## α-cristobalite SiO2(101) with 4.9 single silanols per nm², reaction W(CO)6 → W(CO)5* + CO (neutral ligand's displacement), 1.63 nm² cell
r²SCAN+rVV10 results
remark: not checked against measurements
adsorption energy prior to reaction, negative for binding: -0.56 eV
reaction energy from separated reactants to separated products: 0.63 eV
E(adsorbed products) − E(separated reactants), before desorption: 0.27 eV
energy of desorption of the gaseous product: 0.36 eV

## H-terminated Si(111) with one H per top-layer Si atom, etch step (*Si)3SiH + HBr(g) → (*Si)3SiBr + H2(g) (HBr replacing H), 1.15 nm² surface cell
ωB97M-V//r²SCAN+rVV10 results
remark: not checked against measurements
pre-reaction adsorption energy, negative for a bound state: -0.12 eV
reaction energy from the separated reactants to the separated products: -0.93 eV
energy of the adsorbed products relative to the separated reactants, before desorption: -0.97 eV
ΔE_des of the gaseous product: 0.04 eV

## clean GaAs(001) β2(2×4), reaction GaCl3(g) → GaCl2* + Cl* (dissociative adsorption; GaCl2 goes to the Ga atom and Cl to the As atom) at a threefold atom at the trench's edge and the dimer atom that it bears (bare Ga and bare As), 2.55 nm² surface cell
r²SCAN+rVV10 results
remark: not checked against measurements
adsorption energy prior to reaction, negative for binding: -1.65 eV
E_rxn at the most stable site found (product vs. separated reactants): -1.16 eV

## amorphous HfO2 with 6.7×10¹⁴ F atoms/cm², ligand transfer F* + Zn(C2H5)2 → C2H5* + ZnF(C2H5), which hands C2H5 to a top Hf atom (originally bonded to 5 F and 1 O), 1.19 nm² surface cell
ωB97M-V//r²SCAN+rVV10 results
remark: not checked against measurements; one patch of a glass that a learned potential made; the surface is metastable, as it has a lower form
pre-reaction adsorption energy, negative for a bound state: -1.15 eV
reaction energy from the separated reactants to the separated products: 1.04 eV
energy of the adsorbed products relative to the separated reactants, before desorption: -0.24 eV
ΔE_des of the gaseous product: 1.28 eV

## fluorinated wurtzite ZnO(10-10), with 11.9 F per nm², ligand transfer F* + BCl3 → Cl* + BFCl2, which hands Cl to a top Zn atom (originally bonded to 4 F and 1 O), 1.34 nm² cell
rev-vdW-DF2//r²SCAN+rVV10 results
remark: not checked against measurements; the surface is metastable, as it has a lower form
pre-reaction adsorption energy, negative for a bound state: -0.86 eV
reaction energy from the separated reactants to the separated products: -1.08 eV
energy of the adsorbed products relative to the separated reactants, before desorption: -1.36 eV
ΔE_des of the gaseous product: 0.28 eV

## OH- and H-covered AlN(10-10), each outermost Al bearing one OH and each outermost N one H, reaction O-H* + SiMe3(NMe2) → O-SiMe3* + HNMe2 (first ligand exchange), 0.93 nm² surface cell
r²SCAN+rVV10 results
remark: not checked against measurements
adsorption energy prior to reaction, negative for binding: -0.75 eV
reaction energy from separated reactants to separated products: -0.94 eV
E(adsorbed products) − E(separated reactants), before desorption: -1.24 eV
energy of desorption of the gaseous product: 0.31 eV

## clean Ge(001)-2×1, reaction AsH3(g) → AsH2* + H* (dissociative adsorption; AsH2 goes to the Ga atom and H to the Ge atom) at the two atoms of one dimer (bare Ge and bare Ga), 2.56 nm² cell
r²SCAN+rVV10 results
remark: not checked against measurements; the adsorbed state is at another site
adsorption energy prior to reaction, negative for binding: -0.76 eV

## β-ZrF4 (100) surface, ligand transfer F* + AlCl2(CH3) → Cl* + AlFCl(CH3), which hands Cl to a top Zr atom (originally bonded to 6 F), 1.54 nm² surface cell
rev-vdW-DF2//r²SCAN+rVV10 results
remark: not checked against measurements
pre-reaction adsorption energy, negative for a bound state: -1.36 eV
reaction energy from the separated reactants to the separated products: 0.02 eV
energy of the adsorbed products relative to the separated reactants, before desorption: -1.50 eV
ΔE_des of the gaseous product: 1.52 eV

## amorphous Al2O3 with 7.2 × 10¹⁴ F atoms/cm², etch step HBr(g) → Br (on 1 Al) + H (on 1 O) (HBr splitting its H-Br bond, starting over Al and O), 1.11 nm² surface cell
RPBE//r²SCAN+rVV10 results
remark: not checked against measurements; one patch of a glass that a learned potential made; the surface is metastable, as it has a lower form
pre-reaction adsorption energy (negative = favorable): -0.23 eV

## α-AlF3(01-12) with an added AlF3 monomer, ligand transfer F* + HCl → Cl* + HF, which hands Cl to the added Al atom (originally bonded to 5 F), 1.92 nm² surface cell
rev-vdW-DF2//r²SCAN+rVV10 results
remark: not checked against measurements
pre-reaction adsorption energy, negative for a bound state: -0.91 eV
reaction energy from the separated reactants to the separated products: 0.31 eV
energy of the adsorbed products relative to the separated reactants, before desorption: 0.12 eV
ΔE_des of the gaseous product: 0.20 eV

## otherwise H-terminated 4H-SiC(000-1), reaction SiH2Cl2(g) → SiHCl2* + H* (dissociative adsorption) at two neighbouring top atoms (bare C and bare C), 0.98 nm² surface cell
HSE06-D3(BJ)//r²SCAN+rVV10 results
remark: not checked against measurements
adsorption energy prior to reaction, negative for binding: -0.55 eV
energy of the product relative to the separated reactants: -4.93 eV

## β-Si3N4(0001) with 6.0 NH2 and 6.0 NH per nm², reaction N-Hf(NH2)2(NEtMe)* + NH3 → N-Hf(NH2)3* + HNEtMe (co-reactant's ligand exchange; following N-H* + Hf(NEtMe)4 → N-Hf(NEtMe)3* + HNEtMe and then N-Hf(NEtMe)3* + NH3 → N-Hf(NH2)(NEtMe)2* + HNEtMe and then N-Hf(NH2)(NEtMe)2* + NH3 → N-Hf(NH2)2(NEtMe)* + HNEtMe; the grafted Hf is bonded to one NH and one NH2 of the surface), 1.50 nm² cell
RPBE//r²SCAN+rVV10 results
remark: not checked against measurements
adsorption energy prior to reaction, negative for binding: -0.07 eV
reaction energy from separated reactants to separated products: -0.46 eV
reaction energy at the most stable site found, from separated reactants to separated products: -0.33 eV
E(adsorbed products) − E(separated reactants), before desorption: 0.35 eV
energy of desorption of the gaseous product: -0.81 eV

## clean Ge(001)-2×1, strained by −3.0% in its plane, reaction PH3(g) → PH2* + H* (dissociative adsorption) at the two atoms of one dimer (bare Ge and bare Ge), 2.41 nm² cell
RPBE//r²SCAN+rVV10 results
remark: not checked against measurements
adsorption energy prior to reaction, negative for binding: -0.38 eV
energy of the product relative to the separated reactants: -0.76 eV

## clean MgO(100) surface, etch step *MgF + HF(g) → *MgF-F + H (on 1 O) (HF splitting its H-F bond; once the site has reacted with 1 HF), 1.41 nm² surface cell
HSE06-D3(BJ)//r²SCAN+rVV10 results
remark: not checked against measurements
pre-reaction adsorption energy (negative = favorable): -1.22 eV

## fluorinated monoclinic ZrO2(-111), with 18.0 F per nm², etch step *ZrF5 + HF(g) → *ZrF5-F + H (on 1 O) (HF splitting its H-F bond), 1.33 nm² surface cell
r²SCAN+rVV10 results
remark: not checked against measurements; the surface is metastable, as it has a lower form
pre-reaction adsorption energy (negative = favorable): -0.79 eV

## GaP(110) (clean surface), reaction PH3(g) → PH2* + H* (dissociative adsorption; PH2 goes to the Ga atom and H to the P atom) at two bonded surface atoms (bare Ga and bare P), 1.25 nm² supercell
HSE06-D3(BJ)//r²SCAN+rVV10 results
remark: not checked against measurements
adsorption energy prior to reaction (negative values indicate binding): -1.01 eV
energy of reaction from isolated reactants to product: -1.00 eV

## Si0.5Ge0.5(100)-(2×1), with one F on each dimer atom, etch step F2(g) → F (on a further Si) + F (on its neighbour Ge and a further Si), with the surface's Ge-Si parted (the first reaction of F2 near the Ge-Ge back bond of (*Ge)2GeF2; once the site has reacted with 1 F2), 1.22 nm² surface cell
r²SCAN+rVV10 results
remark: not checked against measurements; one random arrangement of the alloy
pre-reaction adsorption energy, negative for a bound state: -0.20 eV
E(product) − E(separated reactants): -5.89 eV

## hydrogen-covered GaN(000-1), reaction GaCH3(g) + H* → GaH(CH3)* (insertion in a surface bond) at a surface N atom, 0.75 ML H coverage, 1.05 nm² surface cell
HSE06-D3(BJ)//r²SCAN+rVV10 results
remark: not checked against measurements
adsorption energy prior to reaction, negative for binding: -1.42 eV
energy of the product relative to the separated reactants: -1.56 eV